Simulation summary

DFT (PBE) run on caesium iodide in Imma, orthorhombic finished: theoretical bandgap energy = 3.80 eV; vs lab value: CsI (Pm-3m): band gap 6.2 eV